Calculated properties

| crystal | space group | system | functional | result |
|---|---|---|---|---|
| calcium scandium tantalum oxide (Ca2ScTaO6) | No. 225 | - | RS-DDH | theoretical band-gap energy 5.2 eV |
| Pd-Ag-Sn compound PdAgSn2 | - | thin (11-20)-oriented layer, about 10 Å thick, with Sb for the outermost Sn | r²SCAN | WF 4.7 eV |
| PtSSe | Pm | sheet, 2 layers | rVV10 | energy of cleavage 0.5 J/m² |
| ordered In0.5Ga0.5Se0.5Te0.5 | No. 156 | nanosheet, 1 layer | HISS | theoretical band-gap energy 1.5 eV |